First-principles data

As measured, GaP (zincblende, F-43m) has a bulk modulus of 88 GPa. At the r2SCAN meta-GGA level, GaP in P42/mnm shows an incompressibility of 81 GPa.